Si (space group Fd-3m), Mg on Si's site at the 30° Shockley partial, Burgers vector 1/6⟨112⟩, line along ⟨110⟩, glide plane (111), core structure: glide set, with its core atoms paired along the line, one defect per 15.4 Å of line; HSE06 on r²SCAN geometries (remark: the same calculation in r2SCAN missed its lab check); defect–dislocation interaction energy at E<sub>F</sub> = E<sub>g</sub>/2 above the VBM, attraction counted as positive, charge 0 at the core and -1 in bulk: 1.02 eV; segregation energy to the dislocation for charge state 0, sign chosen so that positive means attraction: 1.15 eV; segregation energy to the dislocation for charge state -1, sign chosen so that positive means attraction: 0.96 eV; segregation energy to the dislocation for charge state -2, sign chosen so that positive means attraction: 0.77 eV
β-Si3N4(10-10) with 4.5 NH2 and 4.5 NH per nm², Hf atom (in Cl3Hf; bonded to 3 Cl, and to 2 N of the surface) of the adsorbed product of the step N-H* + HfCl4 → N-HfCl3* + HCl, coverage 0.76 per nm²; PBEsol ΔSCF on r²SCAN+rVV10 geometries (remark: not checked against measurements; the product may have lower forms; less sure, as electrons probably drifted into a level that the hole pulls down; less sure for a transition metal in a compound); Hf 4f7/2 binding energy shift relative to Hf bonded to 4 Cl in gas-phase HfCl<sub>4</sub>: -3.13 eV
gas-phase dissociation AlMe2(NH2) → AlMe2 + NH2; B2GP-PLYP-D3(BJ)//ωB97X-D3(BJ) (remark: not checked against measurements); dissociation energy at 0 K: 4.65 eV
amorphous form of InGaZnO<sub>4</sub>, O atom (bonded to 1 Ga and 2 Zn; 3.12 Å from the defect) at an O vacancy holding one H (charge -1; as H on metal; the missing O was bonded to 2 Ga and 2 Zn; nearest metals Zn at 2.0 Å, Ga at 2.0 Å, Zn at 2.0 Å, Ga at 2.4 Å and Zn at 3.3 Å); LAK on r²SCAN geometries (remark: such values missed their lab check; a learned potential made the glass; metals trap two of the electrons, and in HSE06 such forms are almost never as stable as charge +1); NQCC C_Q for ¹⁷O: -3.21 MHz
kingstonite (Rh<sub>3</sub>S<sub>4</sub>), r²SCAN geometry, c < a < b setting; LAK + Boltzmann transport with a constant mean free path (remark: the same calculation in r2SCAN missed its lab check; the mean Hall coefficient's sign depends on the scattering that is assumed); orientation-averaged normal Hall coefficient at 295 K (low field, negative for n-type conduction): 10.1 ×10⁻¹⁰ m³/C
sphalerite-type AlN with Ca and Ta occupying 33.3% and 16.7% of the cation sublattice, respectively, fully relaxed Al<sub>24</sub>Ca<sub>16</sub>Ta<sub>8</sub>N<sub>48</sub> supercell, one special quasi-random structure; GGA-PBEsol (remark: not checked against measurements); lattice parameter a: 4.722 Å
gas-phase dissociative electron attachment e⁻ + Hguan → (CH3)2NC(NH)NCH(CH3)2⁻ + iPr, parent molecule: N,N'-diisopropyl-N'',N''-dimethylguanidine; PBE0-D3(BJ)//ωB97X-D3(BJ) (remark: not checked against measurements); thermochemical onset at 0 K: 1.19 eV
Ag at the Σ5 (001) twist grain boundary in bcc Mo, one solute atom per 0.99 nm²; r²SCAN (remark: not checked against measurements); ΔE<sub>seg</sub>,FS from substitutional bulk Mo, solute in as-cleaved position, negative if bound: -2.53 eV
F interstitial at the Σ3 (111)[1-10] symmetric tilt grain boundary in CsCl-type RuAl, 0.62 nm² per solute atom; r²SCAN (remark: not checked against measurements); E<sub>seg</sub>,min (bulk interstitial reference in RuAl, negative = bound): -2.42 eV
*Mo(HCl)NCl → *MoNCl + *HCl on β-Mo<sub>2</sub>N(001) (Mo/N-terminated); harmonic transition-state theory on r²SCAN+rVV10//rev-vdW-DF2 (remark: the same calculation in rev-vdW-DF2 missed its lab check on barriers); base-10 logarithm of the forward reaction rate constant in s⁻¹ at 200 °C: 8.6; base-10 logarithm of the forward reaction rate constant in s⁻¹ at 300 °C: 9.2; base-10 logarithm of the forward reaction rate constant in s⁻¹ at 400 °C: 9.7; base-10 logarithm of the per-site reverse rate constant in s⁻¹ at 300 °C and unit coverages: 7.5
Hf<sub>0.5</sub>Zr<sub>0.5</sub>O<sub>2</sub> in the monoclinic P21/c phase, V substituting on 12.5% of cation sites and N on 6.25% of anion sites, fully relaxed Hf<sub>14</sub>Zr<sub>14</sub>V<sub>4</sub>O<sub>60</sub>N<sub>4</sub> supercell, one special quasi-random structure; GGA-PBEsol (remark: not checked against measurements); pseudocubic short-axis length: 5.086 Å; intermediate edge length of the pseudocubic cell: 5.145 Å; largest pseudocubic lattice parameter: 5.308 Å
Si<sub>2</sub>N<sub>2</sub>O (space group Cmc2<sub>1</sub>), (V<sub>O</sub> + V<sub>Si</sub>) complex, charge -1, spin 1/2, about C1 symmetry, nucleus: N with 2 Si at 1.63 Å, 3.05 Å from the atom with the most spin; DD-PBE0 on HSE06 geometries (remark: the sign means little, as η is near 1); C<sub>Q</sub>(¹⁴N): 0.92 MHz
amorphous indium gallium zinc oxide with an atomic ratio of In:Ga:Zn = 4:2:3, O atom (bonded to 3 Ga and 1 Zn at 1.86 to 2.31 Å), pristine structure from quench run 6; r²SCAN with semicore states (remark: such values missed their lab check; a learned potential made the glass); NQCC C_Q for ¹⁷O: 2.73 MHz
diamond-cubic Ge (space group Fd-3m), interstitial Zn; r²SCAN (remark: the spin is unsure; a lower state may be missing); N<sub>unpaired</sub> (q = +2): 0.0; N<sub>unpaired</sub> (q = +1): 1; N<sub>unpaired</sub> (q = 0): 0.0; m<sub>loc</sub>(Zn), q = +1, PAW-sphere projection: 0.18 μB
amorphous In2O3, O atom (bonded to 4 In; 2.76 Å from the defect) at an O vacancy holding one H (charge +1; as H on metal; the missing O was bonded to 4 In; nearest metals In at 2.0 Å, In at 2.5 Å, In at 2.6 Å, In at 3.0 Å and In at 3.7 Å); r²SCAN (remark: not checked against measurements; a learned potential made the glass; without the cell's charged background, about 0.2 eV higher per unit of positive charge; with the core hole its sign may differ); ΔE<sub>B</sub>(O 1s, initial state) with respect to the pristine-film O average: 0.66 eV; initial-state oxygen 1s core-electron binding energy minus that of the same atom without the defect: 0.15 eV
gas-phase reaction NbF4 → NbF3 + F; ωB97M(2)//PBE0-D3(BJ) (remark: not checked against measurements; a ground state's spin is unsure); enthalpy change for the reaction at 298 K: 552.4 kJ/mol
AlF* on Ir(111); RPBE//rev-vdW-DF2 (remark: the same calculation in rev-vdW-DF2 missed its lab check); E<sub>ad</sub> (negative = bound): -3.01 eV; formation energy with Al(s), HF(g) and H<sub>2</sub>(g) as reference states: -2.95 eV
amorphous SiO<sub>2</sub> with 4.1 OH/nm², reaction O-H* + AlCl3 → O-AlCl2* + HCl at a full inhibitor layer of (dimethylamino)trimethylsilane (bound by SiMe3(NMe2) + H* → SiC3H9* + C2H7N; 2.8 per nm²), less one molecule per cell,, 1.45 nm² periodic slab, gas held at 10 Pa; transition-state theory on r²SCAN+rVV10 (remark: not checked against measurements; one patch of a glass that a learned potential made; the slab has a lower form; with estimated vibrations); E<sub>a</sub>(from adsorbed state, 250 °C) in the Arrhenius rate law: 0.62 eV; log10(ν / s⁻¹) of the reaction out of the adsorbed state at 250 °C: 13.1; log10 of the first-order rate constant for reaction of the adsorbed species, in s⁻¹, at 250 °C: 7.1; log10(k<sub>rev</sub>/s⁻¹) at 250 °C: 8.1; activation energy from the local Arrhenius slope for gaseous product desorption at 250 °C: 0.32 eV; log10 of the pre-exponential factor for product desorption in s⁻¹ at 250 °C: 15.7
clean Cu(111), reaction C5H7O2* + NH3 → Hacac + NH2* at a full inhibitor layer of acetylacetone (enol) (bound by Hacac → C5H7O2* + ½ H2; 2.7 per nm²), 1.48 nm² periodic slab, gas held at 10 Pa; transition-state theory on r²SCAN+rVV10 (remark: this method missed its lab check on layers' densities and losses; other bonds change too); log10(k<sub>rev</sub>/s⁻¹) at 250 °C: 12.0; activation energy from the local Arrhenius slope for gaseous product desorption at 250 °C: 0.53 eV; log10 of the pre-exponential factor for product desorption in s⁻¹ at 250 °C: 17.1; log10 k<sub>des</sub> (k<sub>des</sub> in s⁻¹) for the gaseous product at 250 °C: 11.9; log10 of the reaction probability per surface collision at 250 °C: -6.9
the gas-phase ion-pair formation e⁻ + TiCl3(NH3) → TiCl2(NH3)⁺ + Cl⁻ + e⁻; B2GP-PLYP-D3(BJ)//ωB97X-D3(BJ) (remark: not checked against measurements); thermochemical onset at 0 K: 7.76 eV
aluminum (110) surface, bare before adsorption, with 2.2 × 10¹⁴ N atoms/cm² adsorbed, cell area 0.90 nm²; r²SCAN+rVV10 (remark: a rebuilt layer, which a real surface needn't reach); q_Al from Bader analysis before modification, averaged over surface Al that will bond to 1 added N: 0.03 e; average Bader charge on surface Al atoms with 1 added N, after surface modification: 0.66 e; initial mean bond distance to back-bonded Al neighbours, intact bonds, for surface Al that takes up 1 added N: 2.816 Å; avg. Al-Al back bond length, modified surface, intact bonds, surface Al with 1 added N: 2.860 Å
gas-phase reaction [Ga(NEtMe)3]2 → 2 Ga(NEtMe)3; a collision-limit estimate on ωB97M(2)//PBE0-D3(BJ) (remark: not checked against measurements); upper-bound log10 k(p→∞) at 200 °C, with k in s⁻¹: 3.4; upper-bound log10 k(p→∞) at 300 °C, with k in s⁻¹: 6.6; upper-bound log10 k(p→∞) at 400 °C, with k in s⁻¹: 8.8
aqueous conversion of [Zr(C3H2O4)2(H2O)4] (square antiprismatic, singlet, ligand bound by 4 carboxyl O) to [Zr(C3H2O4)2(H2O)3] (capped trigonal prismatic, singlet, ligand bound by 4 carboxyl O), balanced by liquid water; ligand, in any protonation state: malonate; ωB97M-V/SMD//B3LYP-D4 with 12 explicit outer waters and a learned potential's vibrations (remark: not checked against measurements; unsure by about 10 kJ/mol); standard Gibbs energy change at 25 °C: 7.0 kJ/mol
H-passivated 4H-SiC(000-1) surface with bilayer steps, reaction H* + H* → H2(g) (recombinative desorption) at two neighbouring atoms of a step's edge (Si-H and Si-H), surface supercell of 2.62 nm²; r²SCAN+rVV10; d(H–H) at the TS (bond formed): 0.78 Å; TS bond length of the shorter of the two Si–H bonds that are cleaved: 2.47 Å; TS bond length of the longer of the two Si–H bonds that are cleaved: 2.50 Å; lower bound on the imaginary vibrational wavenumber of the transition state: 328 cm^-1
an antiparallel bilayer of CdI2-type CaCl2 on InSe with its upper layer shifted 1/6 of the cell's long diagonal from AbbA AcB stacking, sites lettered from the bottom, anions in capitals, strained to a common lattice, AbbA BaC is at 1/3; r²SCAN+rVV10 (remark: not checked against measurements); stacking energy relative to AbbA BaC: 48.40 meV per unit cell; spacing of the atomic planes bounding the van der Waals gap: 3.526 Å; Δφ (electrostatic potential in vacuum, above minus below): 54.7 mV
gas-phase dissociative ionization e⁻ + AlHEt → AlH⁺ + C2H5 + 2 e⁻; PBE0-D3(BJ)//ωB97X-D3(BJ) (remark: not checked against measurements); thermochemical onset at 0 K: 9.93 eV
a-Ga-Zn-O (cation ratio Ga:Zn = 1:2), O atom (bonded to 1 Ga and 2 Zn; 2.93 Å from the defect) at interstitial H (charge -1; as a hydroxyl; nearest metals Zn at 2.5 Å, Zn at 2.7 Å, Zn at 2.8 Å, Ga at 2.9 Å and Ga at 3.0 Å); r²SCAN (remark: not checked against measurements; a learned potential made the glass; it may ionize in a larger cell; metals trap two of the electrons, and in HSE06 such forms are almost never as stable as charge +1; without the cell's charged background, about 0.2 eV higher per unit of positive charge; with the core hole its sign may differ); ΔE<sub>B</sub>(O 1s, initial state) with respect to the pristine-film O average: -0.43 eV; initial-state oxygen 1s core-electron binding energy minus that of the same atom without the defect: -0.04 eV
isolated slab with 2 metal-atom layers built from bulk P42/nmc Hf<sub>0.5</sub>Zr<sub>0.5</sub>O<sub>2</sub> in the (101) orientation, indexed on a 3.6 × 3.6 × 5.2 Å cell, Hf and Zr in alternate planes, in-plane lattice relaxed, with areas as cut, bare; r²SCAN+rVV10 (remark: not checked against measurements; the film left that phase as it relaxed, and what it became depends on the search); lower principal in-plane strain from the bulk's lattice (positive if tensile): -6.61 %; higher principal in-plane strain from the bulk's lattice (positive if tensile): -5.20 %; energy gained by relaxing the in-plane lattice: 263.4 meV per cation
hydroxylated alpha-phase Al<sub>2</sub>O<sub>3</sub> (0001) with 15.3 × 10¹⁴ bridging OH groups per cm², C atom (in C10H14IrO4; bonded to O and 2 C; C-O 1.25 Å, C-C 1.42 to 1.51 Å; one of 2 alike) of the adsorbed product of the step O-H* + Ir(acac)3 → O-Ir(acac)2* + Hacac, coverage = 0.73/nm2; r²SCAN ΔSCF on r²SCAN+rVV10 geometries (remark: not checked against measurements; the product may have lower forms); core-level C 1s binding-energy shift (relative to C bonded to O and 2 C in gaseous Ir(acac)3): -1.04 eV; initial-state part of the C 1s shift (relative to C bonded to O and 2 C in gaseous Ir(acac)3): -0.55 eV; final-state (screening) part of the C 1s shift (relative to C bonded to O and 2 C in gaseous Ir(acac)3): -0.49 eV
Au (space group Fm-3m), Cl<sub>Au</sub> center; RPBE + defect scattering theory; specific residual resistivity (dilute limit): 7.61 μΩ cm per at.%
NiNbB<sub>2</sub> (space group Pnma), after r2SCAN structural relaxation, unit cell with b < a < c; LAK + Boltzmann transport with a constant mean free path (remark: not checked against measurements); transverse orbital magnetoresistance Δρ/ρ at Bλ = 100 T nm (averaged over three axes): 1.9 %; transverse orbital magnetoresistance Δρ/ρ at Bλ = 1000 T nm (averaged over three axes): 42 %; three-axis-averaged longitudinal orbital magnetoresistance at Bλ = 100 T·nm: 0.72 %; three-axis-averaged longitudinal orbital magnetoresistance at Bλ = 1000 T·nm: 15 %
the reaction TaI5* → TaI4* + I* on Al-terminated Al3Ta(110); RPBE//rev-vdW-DF2; activation energy from the adsorbed reactant: 0.27 eV; transition-state energy referenced to the vapor-phase reactant: -0.83 eV